Computed values

r2SCAN+rVV10 gives the (41-50) surface of SnGe6 (space group R-3) a workfunction of 4.62 eV.
r²SCAN gives a NaThPd6(100) slab (space group P4/mmm) a workfunction of 3.53 eV.
r²SCAN gives the (310) surface of Co7Al3 (space group C2/m) a workfunction of 4.70 eV.
r2SCAN+rVV10 gives the (110) surface of In2SnBi (space group P4mm) a workfunction of 4.06 eV.
r2SCAN+rVV10 gives a Mg3Rh2Cu2CdSb4(112) slab (space group P-4m2) a workfunction of 4.29 eV.
r²SCAN gives a Zr2N(210) slab (space group P4/mmm) a workfunction of 2.85 eV.
r²SCAN predicts that a Fe3GaSi2(20-21) slab (space group P6/mmm) has a workfunction of 4.58 eV.
r²SCAN predicts that a Mg2Ni3Al2(001) slab (space group I4/mmm) (no spin) has a workfunction of 3.67 eV.
r²SCAN gives a Mo2GeC(10-11) slab (space group P63/mmc) a workfunction of 4.31 eV.
r²SCAN gives the (11-20) surface of Sc2Hf3Ir3Cu2Sn2Sb3 (space group R3m) a workfunction of 4.15 eV.
r²SCAN predicts that a V4Mo3Tc(314) slab (space group I4/mmm) has a workfunction of 4.03 eV.
GGA-PBEsol predicts that a WCrSi(001) slab (space group I4/mmm) (no spin) has a workfunction of 4.39 eV.